{"compound": "monoclinic hafnium oxide", "space_group": "P2_1/c, no. 14", "system": "nitrogen–strontium defect pair (N_O–Sr_Hf), charge +2, spin 1/2, on the O site with 3 Hf at a mean 2.08 Å, about C1 symmetry, nucleus: Sr with 7 O at 2.27 to 3.03 Å and 1 N at 2.99 Å, part of the defect, 2.99 Å from the atom with the most spin", "method": "r²SCAN on HSE06 geometries", "quadrupole coupling eQVzz/h of ⁸⁷Sr [MHz]": 137, "net spin on the atom (in its Voronoi cell) [electrons]": 0.001}
{"compound": "silicon-I", "system": "substitutional iridium (Ir_Si), net charge -1 e", "method": "DFT-r2SCAN", "remark": "rough, as its electronic state depends on the k-points", "distance from Ir to Si (the 3 nearest Si) [Å]": 2.29, "stretching force constant between Ir and Si (the 3 nearest Si) [eV/Å²]": 11.5, "distance from Ir to Si (the 4th nearest Si) [Å]": 2.34, "stretching force constant between Ir and Si (the 4th nearest Si) [eV/Å²]": 10.5}
{"compound": "HfZrO4", "space_group": "P21", "system": "Zn on Hf's site, an ordered alloy", "method": "r²SCAN with HSE06 band edges", "remark": "such peaks were too low in GaN", "emission peak if radiative (electron capture at charge +2) [eV]": 1.33}
{"compound": "bond-breaking step CH3CH2OH* → CH3CH2O* + hydrogen adatom on ruthenium (0001) with a preadsorbed CH2CHCHCH2 density of 2.0 nm⁻²", "system": "in-plane cell area 1.02 nm²", "method": "harmonic transition-state theory on RPBE//rev-vdW-DF2", "remark": "the reactant is unbound in this method, so this means little", "log10 of the forward rate constant in s⁻¹ (200 °C)": 7.7, "log10 of the forward rate constant in s⁻¹ (300 °C)": 8.6, "log10 of the forward rate constant in s⁻¹ (400 °C)": 9.3}